DFT results

| crystal | case | functional | remark | result |
|---|---|---|---|---|
| (0001) face of bare rhenium | ordered monolayer of the amine C6H7N (R-NH2 → RNH2*, R = phenyl) | BEEF-vdW on rev-vdW-DF2 geometries | not checked against measurements; a small difference, which magnifies errors; at one density or more, not every molecule is bonded to the surface | ΔE_rxn per additional molecule for a coverage change from 4.36 to 5.08 nm⁻² (exothermic if negative) 1.1 eV |
| hydroxylated monoclinic ZrO2(-111) with 4.5 bridging OH per nm² | ordered monolayer of the silanetriol C4H12O3Si (O-H* + R-Si(OH)3 → O-Si(OH)2R* + H2O, R = butyl) | rev-vdW-DF2 | not checked against measurements; the silanes aren't cross-linked; a small difference, which magnifies errors; at one density or more, includes a rearrangement of the surface; at one density or more, protons moved, so the layer isn't quite the equation's product | ΔE_rxn per additional molecule for a coverage change from 2.25 to 4.51 nm⁻² (exothermic if negative) -0.9 eV |
| bare tetragonal SrTiO3(001), TiO2-ended | ordered monolayer of the sulfonic acid C12H26O3S (R-SO3H → RSO3* + H*, R = dodecyl, H* on a surface anion) | BEEF-vdW on rev-vdW-DF2 geometries | not checked against measurements; a small difference, which magnifies errors | ΔE_rxn per additional molecule for a coverage change from 2.20 to 3.30 nm⁻² (exothermic if negative) -3.2 eV; ΔE_rxn per additional molecule for a coverage change from 3.30 to 4.95 nm⁻² (exothermic if negative) -0.7 eV |
| clean ZrN(100) | ordered monolayer of the carboxylic acid C5H10O2 (R-COOH → RCOO* + ½ H2, R = butyl) | BEEF-vdW on rev-vdW-DF2 geometries | not checked against measurements; a small difference, which magnifies errors | ΔE_rxn per additional molecule for a coverage change from 3.18 to 3.82 nm⁻² (exothermic if negative) -3.3 eV; ΔE_rxn per additional molecule for a coverage change from 3.82 to 4.77 nm⁻² (exothermic if negative) -2.8 eV |
| clean β-Ga2O3 (010) surface | ordered monolayer of the phosphonic acid C4H11O3P (R-PO(OH)2 → RPO3H* + H*, R = butyl, H* on a surface anion) | optB88-vdW on rev-vdW-DF2 geometries | not checked against measurements; the uncoated surface has a lower, rebuilt form; a small difference, which magnifies errors; at one density or more, protons moved, so the layer isn't quite the equation's product; at one density or more, includes a rearrangement of the surface | ΔE_rxn per additional molecule for a coverage change from 1.46 to 2.91 nm⁻² (exothermic if negative) -3.8 eV; ΔE_rxn per additional molecule for a coverage change from 2.91 to 4.37 nm⁻² (exothermic if negative) -2.8 eV |
| (110) face of bare copper | ordered monolayer of the phosphonic acid C6H7O3P (R-PO(OH)2 → RPO3H* + ½ H2, R = phenyl) | optB88-vdW on rev-vdW-DF2 geometries | not checked against measurements; a thicker slab binds a little more weakly; a small difference, which magnifies errors; at one density or more, a proton has passed between the heads, so the equation gives their average form | ΔE_rxn per additional molecule for a coverage change from 3.72 to 4.46 nm⁻² (exothermic if negative) -1.8 eV |
| clean MgO(100) | ordered monolayer of the amine C8H19N (R-NH2 → RNH2*, R = octyl) | r2SCAN+rVV10 on rev-vdW-DF2 geometries | not checked against measurements; a small difference, which magnifies errors | ΔE_rxn per additional molecule for a coverage change from 3.25 to 3.79 nm⁻² (exothermic if negative) -1.3 eV; ΔE_rxn per additional molecule for a coverage change from 3.79 to 4.55 nm⁻² (exothermic if negative) -1.5 eV |
| bare rutile TiO2(110) | ordered monolayer of the phosphonic acid C10H6F17O3P (R-PO(OH)2 → RPO3H* + H*, R = 1H,1H,2H,2H-perfluorodecyl, H* on a surface anion) | optB88-vdW on rev-vdW-DF2 geometries | not checked against measurements; sensitive to the slab's thickness; a small difference, which magnifies errors | ΔE_rxn per additional molecule for a coverage change from 2.09 to 2.61 nm⁻² (exothermic if negative) -3.7 eV; ΔE_rxn per additional molecule for a coverage change from 2.61 to 3.49 nm⁻² (exothermic if negative) -1.8 eV |
| bare ZnO(10-10) in the wurtzite structure | ordered monolayer of the amine C8H19N (R-NH2 → RNH2*, R = octyl) | rev-vdW-DF2 | not checked against measurements; a small difference, which magnifies errors | ΔE_rxn per additional molecule for a coverage change from 2.98 to 3.98 nm⁻² (exothermic if negative) -1.6 eV; ΔE_rxn per additional molecule for a coverage change from 3.98 to 4.47 nm⁻² (exothermic if negative) -1.2 eV |
| rutile SnO2, clean (110) surface | ordered monolayer of the carboxylic acid C5H10O2 (R-COOH → RCOO* + H*, R = butyl, H* on a surface anion) | r2SCAN+rVV10 on rev-vdW-DF2 geometries | not checked against measurements; sensitive to the slab's thickness; a small difference, which magnifies errors; at one density or more, not every molecule is bonded to the surface; at one density or more, protons moved, so the layer isn't quite the equation's product | ΔE_rxn per additional molecule for a coverage change from 3.11 to 4.66 nm⁻² (exothermic if negative) -1.0 eV |
| clean NiAl(110) | ordered monolayer of the alkyne C10H18 (R-C≡CH → RCC* + ½ H2, R = octyl) | BEEF-vdW on rev-vdW-DF2 geometries | not checked against measurements; a small difference, which magnifies errors | ΔE_rxn per additional molecule for a coverage change from 3.46 to 4.33 nm⁻² (exothermic if negative) -2.5 eV |
| (110) face of bare tantalum | ordered monolayer of the phosphonic acid C2H7O3P (R-PO(OH)2 → RPO3H* + ½ H2, R = ethyl) | r2SCAN+rVV10 on rev-vdW-DF2 geometries | not checked against measurements; a small difference, which magnifies errors | ΔE_rxn per additional molecule for a coverage change from 3.72 to 4.35 nm⁻² (exothermic if negative) -3.2 eV; ΔE_rxn per additional molecule for a coverage change from 4.35 to 5.21 nm⁻² (exothermic if negative) -2.9 eV |